1. As substituting for Si at the coincidence interface of B20 CoSi(001) with N-terminated TiN(111), substituting for Si 1.7 Å from the interface plane, one solute atom per 1.15 nm², matched at 6:15 surface cells, rotated by 0°, TiN strained by 1.5% and -2.4%: DFT (r2SCAN) (remark: not checked against measurements; an idealized interface, with no sites tried inside the TiN; r2SCAN probably overstates its magnetism; may not be fully relaxed; the host has moments that may be an artifact; the interface was relaxed in a higher electronic state) segregation energy from a substitutional site in bulk CoSi (negative if bound) -0.68 eV